First-principles data

| compound | space group | case | functional | remark | result |
|---|---|---|---|---|---|
| HfS6SnV | P312, No. 149 | - | r2SCAN+D3(BJ) | - | net magnetic moment 0.11 μB per atom |
| Ba3NiNb2O9 | P-3m1 | -2.25% uniaxial strain along [11-20] | CHGNet 0.3.0 (machine-learned potential) | - | energy relative to the unstrained cell 3.524 meV/atom; uniaxial stress, positive in tension -3.576 GPa |
| Ir7Ti5 | P-3m1, No. 164 | same cell size and shape as Ti5Co7 | r2SCAN | - | calculated band gap 0.00 eV |
| O8Ta2VW | P3m1, No. 156 | - | r2SCAN+rVV10 | doubtful: the cells may be in different spin or electronic states, so their differences needn't come from the stated change | net magnetic moment 0.15 μB per atom |